compound	system	method	remark	(2-/0) level's depth below the conduction band minimum [eV]
interstitial O in amorphous InGaZnO4 (cooled at 3 K/ps)	at a site where it rests at charge 0 as a peroxide ion, with O bonded to In at 2.19 Å, In at 2.22 Å, Zn at 2.26 Å, and O bonded to Ga at 2.10 Å, Zn at 2.11 Å	HSE06 (relaxed in HSE06)	a learned potential made the glass; not checked against measurements, and a related check on crystals missed; the RPA puts such levels lower in energy; one site in one model	1.22